DFT results

SrMgZrVO₆ (space group F4̄3m) by r2SCAN → N(E) within ~0.2 eV of EF 0.284 states/eV per atom, DOS spin polarization near EF 99.91 %, max. atomic spin moment ms 0.956 μB
CoCu5Al4 (space group P3m1) by PBEsol → N(E) within ~0.2 eV of EF 0.477 states/eV per atom, DOS spin polarization near EF -30.72 %, max. atomic spin moment ms 1.751 μB
Sc₄AuAg₂Cd (space group R3̄m), uniaxially strained by +3% along [0001] by SG4 → N(E) within ~0.2 eV of EF 0.894 states/eV per atom
TaWS₂Se₂ (space group R3m) by rMS-RPBEl → N(E) within ~0.2 eV of EF 0.424 states/eV per atom
PuGa (space group I4/mmm), +0.75% uniaxial strain along [110] by PBEsol → N(E) within ~0.2 eV of EF 2.275 states/eV per atom, DOS spin polarization near EF 81.69 %, max. atomic spin moment ms 5.253 μB, elastic strain energy 0.257 meV atom⁻¹, uniaxial normal stress (compression negative) 0.548 GPa
HfPd4Al3 (space group R-3m), -1% biaxial strain in the (0001) plane by PBEsol → N(E) within ~0.2 eV of EF 0.493 states/eV per atom, elastic strain energy 2.073 meV atom⁻¹, avg. in-plane stress (+ = tension) -2.072 GPa
RuPt6Ni (space group P4/mmm) by HSE06 → N(E) within ~0.2 eV of EF 0.434 states/eV per atom, DOS spin polarization near EF -20.73 %, max. atomic spin moment ms 2.653 μB
W₃Sn (space group Pm3̄n) by LDA → N(E) within ~0.2 eV of EF 0.523 states/eV per atom
V₄Fe₅Ge (space group P4/mmm) by r2SCAN (remark: doubtful) → N(E) within ~0.2 eV of EF 0.849 states/eV per atom, DOS spin polarization near EF -3.93 %, max. atomic spin moment ms 2.464 μB
Ba₂CuO₃ (space group Immm) by r2SCAN → N(E) within ~0.2 eV of EF 0.116 states/eV per atom
CaFeNiSi₂ (space group I4̄m2), -2% equibiaxial strain in (001) by WC → N(E) within ~0.2 eV of EF 0.446 states/eV per atom, elastic strain energy 9.613 meV atom⁻¹, avg. in-plane stress (+ = tension) -5.204 GPa
C11b niobium disilicide, +4.5% shear, axes [100] and [001] by r²SCAN+SOC → N(E) within ~0.2 eV of EF 0.291 states/eV per atom, average electron speed at the Fermi level 7.244 10⁵ m/s
Nb₅Ru (space group P4/mmm), -1% equibiaxial strain in (001) by PBEsol → N(E) within ~0.2 eV of EF 0.712 states/eV per atom, elastic strain energy 4.355 meV atom⁻¹, avg. in-plane stress (+ = tension) -3.723 GPa
HfFeRhAl (space group F4̄3m) by LDA (VWN) → N(E) within ~0.2 eV of EF 0.111 states/eV per atom
Pt₅SnSb (space group P4/mmm), under 6 GPa pressure by PBEsol → N(E) within ~0.2 eV of EF 0.416 states/eV per atom
In₂BiSb (space group P2₁/m), +1.5% equibiaxial strain in (100) by MS-PBEl → N(E) within ~0.2 eV of EF 0.362 states/eV per atom
Rh₈Ga (space group I4/mmm), same cell size and shape as Mn₈Ga by PBEsol → N(E) within ~0.2 eV of EF 1.071 states/eV per atom
WPt₄ (space group I4/m) by rSCAN → N(E) within ~0.2 eV of EF 0.801 states/eV per atom
Au₄Cu₄Ge (space group I4/mmm) by HSE12s → N(E) within ~0.2 eV of EF 0.229 states/eV per atom
Ta4Mo3Ir (space group Pmmm), +2.4% biaxial strain in the (001) plane, other dimensions held by OFR2 → N(E) within ~0.2 eV of EF 0.586 states/eV per atom, elastic strain energy 30.92 meV atom⁻¹, avg. in-plane stress (+ = tension) 12.28 GPa
FeMn₃Ni₃ (space group R3m), uniaxially strained by -0.8% along [0001] by PBEsol → N(E) within ~0.2 eV of EF 1.498 states/eV per atom, elastic strain energy 0.945 meV atom⁻¹, uniaxial normal stress (compression negative) -3.836 GPa
CoCuAs (space group F4̄3m) by rSCAN → N(E) within ~0.2 eV of EF 0.857 states/eV per atom, average electron speed at the Fermi level 4.404 10⁵ m/s
Cu3Au-type TiPt₃ by TPSS (remark: doubtful) → N(E) within ~0.2 eV of EF 0.475 states/eV per atom
Hf4CN (space group I-4m2) by r2SCAN → N(E) within ~0.2 eV of EF 0.359 states/eV per atom
TiAu₆Sn (space group C2/m) by MS-PBEl → N(E) within ~0.2 eV of EF 0.467 states/eV per atom
Sn4AlC2Se (space group P-6m2) by LDA → N(E) within ~0.2 eV of EF 0.319 states/eV per atom
W₈Co (space group I4/mmm) by PBEsol (remark: doubtful: two programs disagree under PBEsol) → N(E) within ~0.2 eV of EF 0.852 states/eV per atom, max. atomic spin moment ms 1.363 μB
TaCo2Al5 (space group I4/mmm), at 6 GPa by HSE06 → N(E) within ~0.2 eV of EF 0.094 states/eV per atom, shear modulus (VRH average) 134.2 GPa, modulus of elasticity (Hill average) 324.7 GPa, elastic tensor component C11 361.8 GPa, elastic tensor component C12 104.8 GPa, elastic tensor component C13 107.5 GPa
LaScP2 (space group R-3m) by PBEsol → N(E) within ~0.2 eV of EF 0.148 states/eV per atom
Ba₂Pd₃O₅ (space group Cmmm) by PBEsol → N(E) within ~0.2 eV of EF 0.610 states/eV per atom
AuPb (space group P6₃/mmc) by PBEsol → N(E) within ~0.2 eV of EF 0.331 states/eV per atom, average electron speed at the Fermi level 11.85 10⁵ m/s, shear modulus (VRH average) 17.51 GPa, modulus of elasticity (Hill average) 48.68 GPa, elastic tensor component C11 85.65 GPa, elastic tensor component C12 67.39 GPa
RhAu8 (space group I4/mmm), -3% uniaxial strain along [001] by r2SCAN → N(E) within ~0.2 eV of EF 0.522 states/eV per atom, elastic strain energy 0.991 meV atom⁻¹, uniaxial normal stress (compression negative) -0.637 GPa